Simulation summary

formula, system, functional, remark, result
low-density a-InGaZnO4 (ρ = 4.75 g/cm³), "O atom (neighbours Zn at 1.92 Å (which has 4 O), In at 2.00 Å (4 O), In at 2.08 Å (5 O); 2.39 Å from the defect) at an O vacancy (charge +2; the missing O was bonded to 3 In; nearest metals In at 2.4 Å, In at 2.6 Å, In at 2.9 Å, Zn at 3.1 Å and In at 4.0 Å), broadening = 1 eV, energy calibrated to expt. ZnO peak", r2SCAN with a full core hole, such values missed their lab check; a learned potential made the glass, "X-ray absorption onset E_onset at the O K edge (0.25 Mb criterion) 530.70 eV; O K-edge XAS centroid (528–548 eV) 538.41 eV; energy position of peak 1 of 4 in the O K-edge X-ray absorption near-edge structure 533.8 eV; hν at the 2nd of 4 O K-edge absorption maxima 535.6 eV; energy of the 3rd of 4 peaks in the O K-edge XAS spectrum 540.4 eV; E_peak (O K-edge XAS, peak 4 of 4) 543.6 eV"
amorphous In-Zn mixed oxide with a molar In-to-Zn ratio of 1:3, "O atom (neighbours Zn at 1.91 Å (which has 4 O), Zn at 1.91 Å (4 O), Zn at 1.94 Å (4 O), Zn at 2.05 Å (5 O)), pristine structure from quench run 4, 1 eV line broadening, absolute energy scale set by the measured peak of ZnO", LAK with a full core hole on r2SCAN geometries, such values missed their lab check; a learned potential made the glass, X-ray absorption onset E_onset at the O K edge (0.25 Mb criterion) 532.42 eV; O K-edge XAS centroid (528–548 eV) 538.73 eV; energy position of peak 1 of 3 in the O K-edge X-ray absorption near-edge structure 534.6 eV; hν at the 2nd of 3 O K-edge absorption maxima 536.4 eV; energy of the 3rd of 3 peaks in the O K-edge XAS spectrum 543.1 eV